Within PBEsol, Ga substituting for Ge in In2Ge2O7 [Fd-3m] (1 in 8) is found to have a net spin moment of the cell of 0.978 μB and a largest spin moment on one atom of 0.067 μB.

Within HISS, InCoIrHf [#44] is found to have a magnetic moment of 0.3 μB per atom.

AuRbO [#139] was studied in PBEsol, where its volume equals 24 Å³ per atom.

Within LDA, Ni4TiZrHfAs2P2 [#6] (remark: doubtful: the average over energy may be far from the value at the Fermi level itself, and can even change the other way) is found to have a density of states within about 0.4 eV of the Fermi level of 0.396 states/eV per atom.

Within optB86b-vdW, a (100) film of IrPTe (about 10 Å thick (on the ordered crystal's own axes), with Se for the outermost Te) is found to have a density of states within about 0.2 eV of the Fermi level of 0.459 states/eV per atom.

NiFeMn2Ge2 [#38] was studied in SevenNet-0 (machine-learned potential), where its volume equals 12 Å³ per atom.

Al3Ir(010) surface [#62] (thickness t = 11.5 Å) was studied in r2SCAN (remark: doubtful), where its surface energy equals 1.5 J/m².

Mo3S4 [#148] was studied in GFN1-xTB (tight binding), where its calculated widest gap near the Fermi level equals 0.447 eV and its calculated gap between filled and empty levels equals 0.000 eV. Experimentally, it has a band gap of 0 eV (Mo6PbS8 type, a metal, no gap).